DFT results

crystal, space group, system, functional, frequency of the lowest Γ-point optical mode (negative values denote imaginary frequencies) [cm^-1]
MgZrRu4, F-43m, +2% biaxial strain in the (001) plane, DFT-HSE06, -62.27